With r2SCAN ΔSCF on r2SCAN+rVV10 geometries, we obtain for a surface Ta atom (bonded to 5 N, and to O of the adsorbate; 0.5 Å below the adsorbate-free surface's top heavy atom; one of 2 alike) beside the adsorbed product of the step MoO2Cl2 → MoO2Cl* + Cl* on bare, distorted (100) surface of cubic TaN (θ = 0.65 nm⁻²) (remark: its lab check passed, but had no case like this; the thin slab distorts; the surface is metastable, as it has a lower form; the program warned about the relaxation's electronic state; the slab is probably too thin, so it may be 0.4 eV off; the product may have lower forms) a core-level Ta 4f7/2 binding-energy shift (relative to the substrate's own line) of 0.30 eV, an initial-state part of the Ta 4f7/2 shift (relative to the substrate's own line) of 0.08 eV and a final-state (screening) part of the Ta 4f7/2 shift (relative to the substrate's own line) of 0.22 eV.